Simulation summary

Within DFT (PBEsol), a boron dopant on a carbon site in hexagonal W2Cr2CN3 (space group No. 187) (site fraction 1/4) is found to have a near-Fermi-level density of states (DOS, window half-width ≈ 0.4 eV) of 0.521 states/eV per atom.
monoclinic SrCa2Ag9 (space group No. 12) was studied in hybrid DFT (HSE06), where its near-Fermi-level density of states (DOS, window half-width ≈ 0.4 eV) equals 0.346 states/eV per atom.
hexagonal ordered ScTe0.5Se0.5 (space group No. 194) was studied in SCAN+rVV10, where its near-Fermi-level density of states (DOS, window half-width ≈ 0.4 eV) equals 0.458 states/eV per atom.
Within DFT (PBEsol), a neutral aluminum-site vacancy in hexagonal LaNi2Al3 (space group No. 191) (supercell size: 36 atoms) is found to have a near-Fermi-level density of states (DOS, window half-width ≈ 0.4 eV) of 0.660 states/eV per atom.
Within DFT (PBEsol), trigonal Ga2Al4N5P (space group No. 156) is found to have a near-Fermi-level density of states (DOS, window half-width ≈ 0.4 eV) of 0.088 states/eV per atom.
Li substituting for Sb in rhombohedral Sb (space group R-3m) (1 in 32) was studied in DFT (PBEsol), where its near-Fermi-level density of states (DOS, window half-width ≈ 0.4 eV) equals 0.318 states/eV per atom.
A copper dopant on a platinum site in tetragonal RuPtNi2Al4 (space group No. 123) (site fraction 1/4) was studied in r²SCAN+SOC, where its near-Fermi-level density of states (DOS, window half-width ≈ 0.4 eV) equals 0.372 states/eV per atom.
An indium dopant on a gallium site in monoclinic SrCaPdGa (space group No. 5) (site fraction 1/7) was studied in hybrid DFT (HSE06), where its near-Fermi-level density of states (DOS, window half-width ≈ 0.4 eV) equals 0.496 states/eV per atom.
Within DFT (PBEsol), a mercury dopant on an indium site in monoclinic La4RhIn (space group No. 15) (site fraction 1/4) is found to have a near-Fermi-level density of states (DOS, window half-width ≈ 0.4 eV) of 1.066 states/eV per atom.
A neutral V vacancy in TiAlV2C4 (space group P-1) (32-atom cell) was studied in r²SCAN+rVV10, where its near-Fermi-level density of states (DOS, window half-width ≈ 0.4 eV) equals 0.274 states/eV per atom.
orthorhombic Ni10InSn5 (space group No. 71) was studied in HSE03, where its near-Fermi-level density of states (DOS, window half-width ≈ 0.4 eV) equals 0.394 states/eV per atom.
InSb4Te7 (space group P-3m1) was studied in rev-vdW-DF2, where its near-Fermi-level density of states (DOS, window half-width ≈ 0.4 eV) equals 0.281 states/eV per atom.
Within DFT (PBEsol), a hafnium dopant on a niobium site in tetragonal Nb4N5 (space group No. 87) (6.25% Hf doping) is found to have a near-Fermi-level density of states (DOS, window half-width ≈ 0.4 eV) of 0.230 states/eV per atom.
Within HISS, Cd substituting for Al (site 6 of 10) in AgAl5 (space group P3m1) (1 in 40) is found to have a near-Fermi-level density of states (DOS, window half-width ≈ 0.4 eV) of 0.301 states/eV per atom.
Within DFT (r2SCAN), orthorhombic Pd2Al (space group No. 62) is found to have a near-Fermi-level density of states (DOS, window half-width ≈ 0.4 eV) of 0.353 states/eV per atom.
A titanium dopant on a scandium site in tetragonal ScHf2Pt2 (space group No. 127) (site fraction 1/6) was studied in DFT (r2SCAN), where its near-Fermi-level density of states (DOS, window half-width ≈ 0.4 eV) equals 0.886 states/eV per atom.